Calculated properties

Within PBEsol, SiGe3O8 (space group P-4) (-2.4% biaxial strain in the (001) plane) is found to have a strain energy of 1.935 meV atom⁻¹ and a mean biaxial stress (tension positive) of -0.814 GPa.

B8 barium oxide (-2.4% uniaxial strain along [1-100]) was studied in SG4, where its strain energy equals 2.774 meV atom⁻¹ and its uniaxial stress σ (positive in tension) equals -1.705 GPa.

Within r2SCAN, Co4P4SeS3 (space group R3) (+2.4% biaxial strain in the (10-10) plane, other dimensions held) is found to have a strain energy of 17.58 meV atom⁻¹ and a mean biaxial stress (tension positive) of 8.173 GPa.

indium antimonide-I (+2% uniaxial strain along [110]) was studied in HSE06, where its strain energy equals 3.690 meV atom⁻¹.

ferroelectric orthorhombic hafnia (-3% biaxial strain in the (001) plane, other dimensions held) was studied in PET-OMAD-S (machine-learned potential), where its strain energy equals 37.04 meV atom⁻¹ and its mean biaxial stress (tension positive) equals -19.44 GPa.

Within PET-MAD-S 1.6 (machine-learned potential), LaAgSi (space group I41md) (+1.2% biaxial strain in the (001) plane) is found to have a strain energy of 2.372 meV atom⁻¹ and a mean biaxial stress (tension positive) of 1.339 GPa.

ordered Ge0.375Si0.625 (space group R3m) (+1.6% uniaxial strain along [0001], other dimensions held) was studied in PBEsol, where its strain energy equals 2.912 meV atom⁻¹ and its uniaxial stress σ (positive in tension) equals 2.751 GPa.

Within r2SCAN, the zinc nitride ZnN6 (space group C2) (-2.4% biaxial strain in the (001) plane, other dimensions held) is found to have a strain energy of 2.959 meV atom⁻¹ and a mean biaxial stress (tension positive) of -1.494 GPa.

Within LDA, Li3N (lithium nitride) (space group Pm-3m) (+3% uniaxial strain along [001], other dimensions held) is found to have a strain energy of 4.493 meV atom⁻¹ and a uniaxial stress σ (positive in tension) of 3.213 GPa.

Rh2O3(II)-type gallium(III) oxide (-1% biaxial strain in the (100) plane) was studied in PET-OMat-S+D3(BJ) (machine-learned potential), where its strain energy equals 1.862 meV atom⁻¹ and its mean biaxial stress (tension positive) equals -3.115 GPa.

Cs2Li4Br5Cl (space group I-42m) (+1.2% shear strain between [100] and [001]) was studied in PBEsol, where its strain energy equals 0.154 meV atom⁻¹ and its shear stress τ equals 0.146 GPa.

BaHBrCl (space group Pm) (+1% biaxial strain in the (001) plane, other dimensions held) was studied in PBEsol, where its strain energy equals 1.078 meV atom⁻¹ and its mean biaxial stress (tension positive) equals 0.660 GPa.